[HSE06-D3(BJ)//r²SCAN+rVV10] H/Si(110) surface, H-covered everywhere but the reaction site, reaction Si3H8(g) → SiH(SiH3)2* + H* (dissociative adsorption) at two top atoms that surface each other across a trough (bare Si and bare Si), 1.25 nm² slab cell (remark: not checked against measurements): ΔE_ads before reaction (negative if bound) = -0.61 eV, reaction energy ΔE, separated reactants → product = -2.84 eV
[RPBE//r²SCAN+rVV10] α-cristobalite SiO₂(101) at a coverage of 4.9 NH₂ nm⁻², reaction N-H* + HfCl4 → N-HfCl3* + HCl (first ligand exchange), 1.63 nm² slab cell (remark: not checked against measurements; the surface is metastable, as it has a lower form): ΔE_ads before reaction (negative if bound) = -0.05 eV, E_rxn (separated products vs. separated reactants) = 0.77 eV, E(adsorbed products) − E(separated reactants), before desorption = 0.91 eV, desorption energy of the gas-phase product = -0.14 eV